pseudomorphic vanadium on rhodium (110), 1-ML overlayer; r2SCAN+rVV10 (remark: the slab's magnetism may be an artefact); work function Φ 3.71 eV; nearest-neighbour distance between first-layer atoms and substrate Rh atoms 2.45 Å; first-layer Bader charge per atom 0.91 e; magnitude of the Hirshfeld spin moment per top-layer atom 1.62 Bohr magnetons; d-band center (ε_d) of the topmost layer relative to E_F 0.27 eV
a-In-Zn-O (In:Zn = 1:3) containing an O_i defect, at a site where it rests at charge 0 as a peroxide ion, with O bonded to Zn at 2.12 Å, In at 2.16 Å, and O bonded to Zn at 1.99 Å, Zn at 2.04 Å, Zn at 2.13 Å; HSE06 (relaxed in HSE06) (remark: a learned potential made the glass; not checked against measurements, and a related check on crystals missed; one site in one model); effective U of the defect -0.48 eV
CaPd5 (P6/mmm, No. 191); DFT-r2SCAN (remark: not checked against measurements); total Fermi surface area, summed over both spins 31.9 Å⁻²; average Fermi velocity 4.88 ×10⁵ m/s; N(E_F) 0.866 states/(eV atom)
intact Ga–O bond near the amorphous Al2O3/amorphous InGaZnO4 interface, 1.1 Å into the amorphous InGaZnO4 from interface 2, total charge 0, reaction: Ga-O + H2 → Ga-H + H-O; DFT-HSE06 (remark: one path at one site in one model; may include a change elsewhere in the stack; not checked against measurements); forward activation energy 0.57 eV; reverse barrier 0.20 eV; ΔE = E_final − E_initial 0.37 eV
the gas-phase ion-pair formation e⁻ + MoCp(allyl) → MoCp⁺ + allyl⁻ + e⁻; ωB97M-V//ωB97X-D3(BJ) (remark: not checked against measurements; a ground state's spin is unsure); thermodynamic threshold (T = 0 K) 9.02 eV
gadolinium-doped tetragonal Hf0.5Zr0.5O2 (space group P42/nmc) with Gd on 6.25% of its cation sites and compensating vacancies on 1.56% of its O sites, on a (001) polar-phase template at -1% epitaxial strain, in its own energetically favored orientation, one Hf15Zr15Gd2O63 quasirandom configuration; r2SCAN+rVV10 (remark: this method missed its lab check; the tetragonal cell is distorted, and is tetragonal only on average); average low-frequency dielectric constant at constant strain 35.6; out-of-plane static dielectric constant at fixed strain, with the fourfold axis along the film normal 21.7; lowest principal static dielectric constant at constant strain 21.6; middle principal static relative permittivity at fixed strain 38.3; largest principal static dielectric constant at fixed strain 46.9
substitutional Br at a top-layer Al site of the Al/Ru-terminated RuAl(110) surface, Br moves off-site on relaxation; RPBE on rescaled rev-vdW-DF2 geometries (remark: the same calculation in rev-vdW-DF2 missed its lab check on pure metals); ΔE for host + HBr(g) → host with Br replacing one Al + ½ H2(g) + Al(s) 1.48 eV; impurity segregation energy, E(this site) − E(same site type 4.2 Å deep) -3.54 eV
clean Si(001)-(2×1) with a top layer of Ge, reaction Ga (second layer) + Ge (top layer) → Ga (top layer) + Ge (second layer) (direct exchange between the top two layers; the two bonded atoms swap places directly, with no adatom or vacancy to help), cell cross-section 2.36 nm² parallel to the surface; transition-state theory on r2SCAN+rVV10 (remark: not checked against measurements); log₁₀ of the first-order rate constant for crossing the barrier from an intermediate, in s⁻¹, at 400 °C 5.6; log₁₀ of the first-order rate constant for crossing the barrier from an intermediate, in s⁻¹, at 600 °C 7.4; log₁₀ of the first-order rate constant for crossing the barrier from an intermediate, in s⁻¹, at 800 °C 8.5; log₁₀ of the first-order rate constant for crossing the barrier from an intermediate, in s⁻¹, at 1000 °C 9.3
vacuum-separated Hf0.5Zr0.5O2 (010) slab containing 6 cation planes and constructed from the non-centrosymmetric orthorhombic structure (space group Pca2_1), polar c axis, alternating Hf and Zr planes, under -1.5% biaxial strain, clean surfaces; r2SCAN+rVV10 (remark: the same calculation in HSE06 missed its lab check; the k-mesh can miss a band edge); ionisation potential from the bulk valence band maximum averaged over the two faces 7.59 eV
individual Br atom on a suspended single-layer h-BN membrane with an isolated boron monovacancy, TS geometry for crossing the membrane; r2SCAN+rVV10 (remark: within the noise); guest harmonic frequency ω (mode 3 in descending order, sheet held stationary) 2 1/cm
ZnO (P63mc) with Br on 2.78% of the O sites (1.2×10²¹ cm⁻³), periodic array of neutral dopants, at the undoped r2SCAN lattice, no spin-orbit coupling; LAK on r2SCAN geometries (remark: not checked against measurements); Fermi energy E_F above the conduction-band minimum (CBM) 1.171 eV
hydroxylated monoclinic HfO2(-111), with 2.3 terminal OH and 2.3 bridging OH per nm², reaction O-H* + HfCp(NMe2)3 → O-Hf(C5H5)(NMe2)2* + HNMe2 (first ligand exchange), 1.31 nm² cell; rev-vdW-DF2//r2SCAN+rVV10 (remark: not checked against measurements; other bonds change too); reaction energy from separated reactants to separated products -2.10 eV; reaction energy from separated reactants to adsorbed products, before desorption -1.78 eV
cubic Laves phase Al2La (Fd-3m); r2SCAN+SOC (remark: not checked against measurements); EPC constant λ 0.658; electron–phonon transport coupling parameter 0.632; ω_ln (log-averaged phonon frequency) 15.0 meV
amorphous In-Zn oxide (In:Zn = 5:1), O atom (bonded to 1 In and 2 Zn; 2.82 Å from the defect) at interstitial H (charge -1; as H on metal; nearest metals In at 1.9 Å, In at 2.3 Å, Zn at 2.6 Å, Zn at 2.9 Å and In at 3.2 Å); HSE06 on r2SCAN geometries (remark: such values missed their lab check; a learned potential made the glass; usually not the lowest form at this charge); ¹⁷O quadrupole coupling constant (C_Q) 3.63 MHz
CuBe (Pm-3m, No. 221), glide on (110) with slip vector 1/2[1-11]; LDA on r2SCAN geometries (remark: not checked against measurements); unstable stacking energy, atoms relaxed only perpendicular to the fault plane 782 mJ/m²; generalized stacking fault energy (GSFE) at the end of the slip path, relaxed only normal to the fault plane 348 mJ/m²
amorphous phase of In-Ga-Zn-O with 3:2:1 cation stoichiometry, O atom (bonded to 2 In and 1 Ga; 3.90 Å from the defect) at interstitial H (charge +1; as a hydroxyl; nearest metals Ga at 2.4 Å, In at 2.6 Å, Zn at 2.6 Å, Ga at 2.8 Å and In at 3.1 Å); DFT-r2SCAN (remark: not checked against measurements; a learned potential made the glass; without the cell's charged background, about 0.2 eV higher per unit of positive charge; with the core hole its sign may differ); initial-state contribution to the O 1s binding energy shift from the average over O atoms in the defect-free film 0.30 eV; initial-state O 1s core-level binding energy shift relative to the same atom in the defect-free structure 0.11 eV
Si(100)-(2×1) with two H per dimer, one on each dimer atom, reaction Hacac → acac* + H* (by O-H scission, opening one of the surface's Si-Si bonds; Hacac = acetylacetone (enol)), 1.18 nm² surface unit cell, gas-phase pressure of 10 Pa; transition-state theory on rev-vdW-DF2//r2SCAN+rVV10 (remark: this method missed its lab check on sticking probabilities; the product can fall back, so it assumes a further step that takes 1 s; the saddle may be that of another motion; with estimated vibrations); log10 of the site-normalized net reaction rate in s⁻¹ at 150 °C, with competing channels neglected -12.3; log10 of the site-normalized net reaction rate in s⁻¹ at 250 °C, with competing channels neglected -10.1; log10 of the site-normalized net reaction rate in s⁻¹ at 350 °C, with competing channels neglected -9.9; log10 of the site-normalized net reaction rate in s⁻¹ at 450 °C, with competing channels neglected -10.4
am-Al2O3 with a surface OH concentration of 7.2 per nm², surface Al atom (bonded to 5 O, and to Br of the adsorbate; 2.0 Å below the adsorbate-free surface's top heavy atom) beside intact adsorbed HfBr4, at a coverage of 0.90/nm²; r2SCAN ΔSCF on r2SCAN+rVV10 geometries (remark: its lab check passed, but had no case like this; one small patch, and a learned potential made the glass; the surface is metastable, as it has a lower form; its calibration, in a metal, may not carry over; a bond of the surface opens); Al 2p3/2 binding energy (referenced to the vacuum level of the adsorbate-free surface, calibrated to one measured line) 79.72 eV
vacant O site near the boundary between non-crystalline SiO2 and non-crystalline InGaZnO4, site with 1 Ga and 2 Zn neighbors in amorphous InGaZnO4, 2.2 Å away from interface 2; HISS (remark: one site in one model; shallow levels aren't counted; the defect moves or rebonds away from this site; a lower structure may be missing); stable defect charge at E_F − E_V = 0, with E_V that of a-InGaZnO4 2 e; thermodynamically stable charge state for E_F at the a-InGaZnO4 CBM 0.00 e
polar o-ZrO2 with 3.12% of the cations replaced by C, cell relaxed to zero stress, single Zr31CO64 SQS, all units switched together through Pbcm, oxygen penetrating the cation planes; r2SCAN+rVV10 (remark: not checked against measurements); energy barrier for polarization reversal 188.8 meV per formula unit; end-point energy difference of the switching path (final minus initial) at fixed dopant arrangement 0.0 meV per formula unit; P_sp (half the switching charge along c) 68.9 μC/cm²
HfAs2 (Pnma, No. 62), geometry optimized at the r²SCAN level, axis convention b < a < c; r2SCAN + Boltzmann transport with a constant mean free path (remark: this method missed its lab check; a component's sign depends on the scattering that is assumed; the bands' parts of the mean Hall coefficient nearly cancel, so unequal scattering could change even its sign; so anisotropic that a polycrystal's value can lie far from the mean); ordinary Hall coefficient R_0 at 295 K in a weak field parallel to a (negative for electron-like carriers) 59.3 ×10⁻¹⁰ m³/C; low-field ordinary Hall constant at 295 K for a field applied along the b direction (positive if hole-like) -55.0 ×10⁻¹⁰ m³/C; low-field ordinary Hall coefficient R_H at 295 K for B ∥ c -2.28 ×10⁻¹⁰ m³/C; low-field ordinary Hall constant at 295 K, averaged over field directions (positive if hole-like) 0.689 ×10⁻¹⁰ m³/C
TiCl4/4H-SiC(11-20) (bare), molecular adsorbate, areal density 0.93 nm⁻²; r2SCAN+rVV10; adsorbate net charge from Bader analysis -0.54 e; VL shift upon adsorption -0.06 eV
amorphous InGaZnO4, O atom (bonded to 1 In, 1 Ga and 1 Zn; to 1 In, 2 Ga and 1 Zn without the defect; 1.81 Å from the defect) at interstitial H (charge +1; as a hydroxyl; nearest metals Zn at 2.2 Å, Zn at 2.4 Å, In at 2.5 Å, Ga at 2.7 Å and Ga at 2.8 Å); LAK on r2SCAN geometries (remark: such values missed their lab check; a learned potential made the glass); ¹⁷O quadrupole coupling constant (C_Q) 3.72 MHz
H interstitial in 1:1:2 (In:Ga:Zn) amorphous In-Ga-Zn oxide, S3 (162-atom structural model); DD-PBE0 (remark: a learned potential made the glass; the activation energy is too high, to judge by measurements); activation energy for long-range migration out of the deepest trap site, charge +1 1.08 eV
cyclo[C(CHC)CCHCHCH]* → cyclo[C(CHC)CCCHCH]* + H* on Ir(111); rev-vdW-DF2 (remark: not checked against measurements); surface reaction energy ΔE, each adsorbate in its own cell 0.47 eV
gas-phase dissociation AuMe(CNMe) → Au(CNMe) + CH3, CNMe: methyl isocyanide; CCSD(T)//ωB97X-D3(BJ) (remark: not checked against measurements); energy required to break the bond at T = 0 K 3.48 eV
vacuum-separated ZrO2 (101) slab containing 8 cation planes and constructed from the non-centrosymmetric orthorhombic structure (space group Pca2_1), polar axis [001], H2O-covered surfaces (5 H2O/37 Å² each); LDA on r2SCAN+rVV10 geometries (remark: not checked against measurements; it may have no barrier to the lower form; some molecules are loosely bound and turn easily; sensitive to the arrangement of H; only metastable); electron potential energy in vacuum outside the positive polar surface minus that outside the negative one -3.46 eV
NiSi (Pnma, No. 62), silicon on the nickel site; r2SCAN + defect scattering theory (remark: not checked against measurements); orientationally averaged specific residual resistivity (dilute limit) 22.4 μΩ cm per at.%; Δρ_0,a/c in the dilute limit 15.2 μΩ cm per at.%; b-axis residual resistivity per atomic percent in the dilute limit 21.7 μΩ cm per at.%; specific residual resistivity along the c axis (dilute limit) 30.3 μΩ cm per at.%
interstitial Cu solute atom in organically modified silicate glass (SiCOH) with two methyl groups to every three Si, net charge +1, Fermi energy at midgap, cell average over ground-state sites; HSE06 on r2SCAN geometries (remark: not checked against measurements; the glass is a bond-switching model); incorporation energy relative to an isolated Cu atom -1.43 eV
gaseous SiH(OMe)3; PBE0-D3(BJ); d(Si-H), centre to ligand 1.477 Å; shortest Si-O distance, centre to ligand 1.624 Å; r_max(Si–O), central atom to ligand 1.636 Å; intrinsic atomic orbital charge on the central Si 1.57 e; QTAIM atomic charge q(Si) at the central atom 3.15 e
the gas-phase dissociative electron attachment e⁻ + TaCl5(AsH3) → TaCl4(AsH3)⁻ + Cl; r2SCAN-D4//ωB97X-D3(BJ) (remark: not checked against measurements); thermodynamic threshold (T = 0 K) 1.95 eV
OsAl (Pm-3m, No. 221), Al-rich by 0.2 at.%; RPBE + dilute-defect thermodynamics (remark: the same calculation in r2SCAN missed its lab check on diffusion in compounds; a lower path may exist; uses lower magnetic states in which it wasn't relaxed); Q_eff (300 °C, Os antisite-vacancy pair, formation + migration) 6.58 eV; effective activation energy for divacancy-mediated diffusion at 300 °C (formation + migration) 5.49 eV; effective activation energy for diffusion via the Al interstitial at 300 °C (formation + migration) 5.30 eV